r2SCAN meta-GGA run on Ca5MnO6 (space group C2/m, #12) finished: largest atomic magnetic moment = 4.31 Bohr magnetons, μ_0M = 0.00 T, energy gain of the FM state over the most stable alternative spin configuration = -1 meV per magnetic atom
r2SCAN meta-GGA run on Li3Ni4Cu (space group Pmna, #53) finished: largest atomic magnetic moment = 0.42 Bohr magnetons, μ_0M = 0.17 T, unsigned degree of spin polarisation at E_F = 41 %, energy gain of the FM state over the most stable alternative spin configuration = 7 meV per magnetic atom
r2SCAN meta-GGA run on Lu6Mn23 (space group Fm-3m) finished: largest atomic magnetic moment = 3.75 Bohr magnetons, μ_0M = 0.82 T, unsigned degree of spin polarisation at E_F = 64 %; vs measured: saturation moment per atom 0.317 μB
r2SCAN+U run on BiMnO(AsO4) (space group P-1, #2) finished: largest atomic magnetic moment = 4.22 Bohr magnetons, μ_0M = 0.00 T, energy gain of the FM state over the most stable alternative spin configuration = -4 meV per magnetic atom